DFT results

## Hf2TiC2 (space group C2/m)
r2SCAN results
density: 10.16 g/cm³
energy above competing phases: 50 meV/atom
cohesive energy: 7.40 eV/atom
states at Fermi level: 0.33 per eV per atom

## triclinic Bi16CrO56Ti15 (space group #2)
r2SCAN results
density: 7.41 g/cm³
energy above competing phases: 43 meV/atom
cohesive energy: 5.41 eV/atom

## B1 yttrium mononitride
r2SCAN results
density: 5.83 g/cm³
cohesive energy: 6.41 eV/atom
experiment: density = 5.9 g/cm³ (cubic, theoretical (fully dense) density), cohesive energy = 1197 kJ/mol (heats of formation)

## cubic Ge7MgSc16Se32 (space group #215)
HSEsol results
density: 4.48 g/cm³
energy above competing phases: 83 meV/atom

## cubic Cs2GeCl6 (cesium hexachlorogermanate) (space group #225)
r2SCAN+rVV10 results
density: 3.50 g/cm³
energy above competing phases: -62 meV/atom
cohesive energy: 3.24 eV/atom
experiment: density = 3.45 g/cm³ ((NH4)2PtCl6 type, single crystal)

## TbVO4 (space group I41/amd)
r2SCAN results
density: 5.64 g/cm³
energy above competing phases: -210 meV/atom

## orthorhombic Al3NiY (space group #62)
r2SCAN results
density: 4.38 g/cm³
energy above competing phases: -2 meV/atom
cohesive energy: 4.54 eV/atom
states at Fermi level: 0.37 per eV per atom

## orthorhombic O4SrTm2 (space group #62)
r2SCAN results
density: 8.32 g/cm³
energy above competing phases: -21 meV/atom

## tetragonal ordered CdTe0.8S0.2 (space group #82)
r2SCAN+rVV10 results
density: 5.66 g/cm³
energy above competing phases: 12 meV/atom
cohesive energy: 2.53 eV/atom

## scheelite calcium tungsten oxide
r2SCAN results
density: 6.14 g/cm³
energy above competing phases: -130 meV/atom
cohesive energy: 6.43 eV/atom
experiment: density = 6.06 g/cm³ (phosphor)

## triclinic BrI3 (space group #2)
r2SCAN+rVV10 results
density: 4.54 g/cm³
energy above competing phases: 35 meV/atom
cohesive energy: 1.48 eV/atom

## monoclinic GeMoO4 (space group #12)
r2SCAN+U results
density: 6.20 g/cm³
energy above competing phases: 34 meV/atom

## rhombohedral CaMgO6Ti2 (space group #146)
r2SCAN+U results
density: 3.83 g/cm³
energy above competing phases: 32 meV/atom

## hexagonal LaTa7O19 (lanthanum heptatantalate) (space group #188)
r2SCAN results
density: 8.40 g/cm³
energy above competing phases: -14 meV/atom
cohesive energy: 7.42 eV/atom

## tetragonal Ca4O5Zn (space group #79)
r2SCAN results
density: 3.91 g/cm³
energy above competing phases: 60 meV/atom
cohesive energy: 5.24 eV/atom

## rhombohedral OZr3 (space group #155)
r2SCAN+rVV10 results
density: 6.75 g/cm³
energy above competing phases: -12 meV/atom
cohesive energy: 6.75 eV/atom
states at Fermi level: 0.36 per eV per atom

## hexagonal BaCa2In6O12 (space group #174)
r2SCAN results
density: 6.60 g/cm³
energy above competing phases: -5 meV/atom
cohesive energy: 4.84 eV/atom

## Y7TiNb8O32 (space group C2)
r2SCANh results
density: 5.56 g/cm³
energy above competing phases: 19 meV/atom

## monoclinic Cu2RuSc8 (space group #12)
r2SCAN results
density: 4.39 g/cm³
energy above competing phases: -10 meV/atom
cohesive energy: 4.47 eV/atom
states at Fermi level: 0.43 per eV per atom

## cubic Ag3In3Mg (space group #230)
r2SCAN results
density: 7.76 g/cm³
energy above competing phases: 58 meV/atom
cohesive energy: 2.56 eV/atom
states at Fermi level: 0.36 per eV per atom

## orthorhombic MnSO4 (manganese(II) sulfate) (space group #63)
r2SCAN+U results
density: 3.44 g/cm³
energy above competing phases: -130 meV/atom
experiment: density = 3.46 g/cm³ (α, X-ray density, from lattice constants)

## Sc16Ge15NbO56 (space group R-3m)
r2SCAN results
density: 5.19 g/cm³
energy above competing phases: 24 meV/atom
cohesive energy: 6.06 eV/atom

## tetragonal BaC4O4 (barium squarate) (space group #140)
r2SCAN+rVV10 results
density: 3.35 g/cm³
energy above competing phases: 327 meV/atom
cohesive energy: 6.23 eV/atom

## cubic ReTa2Tc (space group #225)
r2SCAN results
density: 16.69 g/cm³
energy above competing phases: -2 meV/atom
cohesive energy: 7.97 eV/atom
states at Fermi level: 0.24 per eV per atom

## rhombohedral Co9NbTa2 (space group #166)
r2SCAN results
density: 11.50 g/cm³
energy above competing phases: 28 meV/atom
cohesive energy: 5.47 eV/atom
states at Fermi level: 0.74 per eV per atom

## Hf3BN2 (space group Immm)
PBEsol results
density: 13.13 g/cm³
energy above competing phases: 39 meV/atom
states at Fermi level: 0.23 per eV per atom

## K2Ge2Si2O7 (space group P-3m1)
r2SCAN results
density: 3.39 g/cm³
energy above competing phases: -33 meV/atom
cohesive energy: 5.35 eV/atom

## triclinic Cu7KS4 (space group #1)
r2SCAN results
density: 5.21 g/cm³
energy above competing phases: 27 meV/atom
cohesive energy: 3.71 eV/atom

## monoclinic Cd3SSe2 (space group #9)
r2SCAN results
density: 5.28 g/cm³
energy above competing phases: 4 meV/atom
cohesive energy: 2.65 eV/atom

## monoclinic In2Te6Zn3 (space group #5)
r2SCAN+rVV10 results
density: 5.70 g/cm³
energy above competing phases: 10 meV/atom
cohesive energy: 2.79 eV/atom

## ZrSnTe4 (space group Cmc21)
r2SCAN results
density: 5.92 g/cm³
energy above competing phases: -5 meV/atom
cohesive energy: 3.64 eV/atom

## LiNiRuSi (space group F-43m)
r2SCAN results
density: 7.31 g/cm³
energy above competing phases: -53 meV/atom
cohesive energy: 4.80 eV/atom
states at Fermi level: 0.31 per eV per atom